Calculated properties

Compound & Symmetry & Functional & Formation energy [eV/atom] \\
\hline
CoSbTe & Pmn2$_{1}$ & r²SCAN & -0.18 \\
Al$_{4}$Si$_{4}$C$_{7}$ & P-3m1 & HSE06 & -0.14 \\